Crystal, Space group, Method, Formation energy from the elements [eV/atom]
Ba2Cu2ThO6, I4/mmm, r2SCAN, -2.43